Calculated properties

Crystal; Case; Functional; Hf–O_LG distance (LG: leaving group) [Å]
first intermediate (IM1) of the aqueous Hf(OH)3-OHf(OH)3 + H3PO4 reaction (Hf–O cleavage, HfO2 cluster model); "2 further explicit waters, etchant at 1 mol/L, a path on which the metal first binds the new group; at this point: with the bond whole and a new group other than water on the metal"; B3LYP-D4/C-PCM; 2.005